Calculated properties

Q: What does DFT (PBE) give for ZnCrF6 (zinc chromium fluoride) [R-3, rhombohedral]?
A: The net magnetic moment μ is 0.25 μB/atom.

Task: estimate the WC result for MnSe2O6 [P21/c] (+3% uniaxial strain along [001], other dimensions held).
Answer: net magnetic moment μ 0.33 μB/atom

Task: estimate the PW91 result for Co2Ni2Al3 [R-3m] (+2.4% biaxial strain in the (0001) plane, other dimensions held).
Answer: net magnetic moment μ 0.37 μB/atom

Q: What does DFT-LDA give for MnCrAl2 intermetallic [Fm-3m, cubic] (in the MnCrGa2 lattice)?
A: The net magnetic moment μ is 1.05 μB/atom.

Task: estimate the DFT (PBE) result for MnRuO3 (manganese ruthenium oxide) [R3c, rhombohedral] (+2% biaxial strain parallel to (0001)).
Answer: net magnetic moment μ 0.60 μB/atom

Experiment gives Ni (Fm-3m) a saturation moment per atom of 0.6 μB (fcc).
Task: estimate the r2SCAN meta-GGA result for fcc Ni.
Answer: net magnetic moment μ 0.72 μB/atom

Q: What does PW91 give for MnZn intermetallic [Pm-3m, cubic] (in the AgZn lattice)?
A: The net magnetic moment μ is 1.78 μB/atom.

When AlFe3 (Fm-3m) is measured, the saturation moment per atom is 1.3 μB.
Q: What does DFT (PBEsol) give for D03 AlFe3?
A: The net magnetic moment μ is 1.49 μB/atom.

Task: estimate the DFT (PBE) result for C14 Mn2Zr [P63/mmc, hexagonal] (remark: doubtful).
Answer: net magnetic moment μ 0.27 μB/atom

Task: estimate the r2SCAN meta-GGA result for AuMn intermetallic [Pm-3m, cubic] (in the VMn lattice).
Answer: net magnetic moment μ 1.86 μB/atom

Q: What does TPSS give for Co2RuSi [Fm-3m]?
A: The net magnetic moment μ is 1.04 μB/atom.

Task: estimate the DFT (PBEsol) result for Li2MnTa3O8 (lithium manganese tantalum oxide) [R3m, rhombohedral] (+1% strain applied along the [0001] axis).
Answer: net magnetic moment μ 0.31 μB/atom

Task: estimate the DFT (PBE) result for MnFeCo2Ni4 [Pmm2] (+1% uniaxial strain along [100]).
Answer: net magnetic moment μ 1.43 μB/atom

Task: estimate the DFT (PBEsol) result for K4CuAs2 (potassium copper arsenide) [R-3m, rhombohedral] (remark: doubtful).
Answer: net magnetic moment μ 0.14 μB/atom

Task: estimate the r2SCAN meta-GGA result for Y2Ag3CrF12 [P3].
Answer: net magnetic moment μ 0.17 μB/atom

Q: What does DFT-LDA give for Fe6GaSn [P4/mmm] (+2.25% shear strain between [100] and [001])?
A: The net magnetic moment μ is 1.71 μB/atom.